Formula  Space group  Method  Volume [Å³/atom]
KSe8  I-4m2  DFT (LDA)  31